Task: estimate the EAM (force field) result for W4Mo (Fmmm) (+1.6% uniaxial strain along [010]).
Answer: lowest optical phonon at the zone centre (negative if imaginary) 77.67 cm⁻¹

Task: estimate the GFN1-xTB (tight binding) result for SnGeSi6 (Pmm2) (+4.5% shear strain between [010] and [001]).
Answer: lowest optical phonon at the zone centre (negative if imaginary) 49.40 cm⁻¹

Task: estimate the PET-OMat-S (machine-learned potential) result for SrPt5 (P6/mmm).
Answer: lowest optical phonon at the zone centre (negative if imaginary) 64.21 cm⁻¹

Task: estimate the rVV10 result for ZrPt$_2$S$_2$Te$_4$ (P3m1) (1.5 GPa).
Answer: lowest optical phonon at the zone centre (negative if imaginary) 28.96 cm⁻¹